With DFT-r2SCAN, we obtain for Be3TeO6 (R-3, rhombohedral) an energy of formation of -1.96 eV per atom.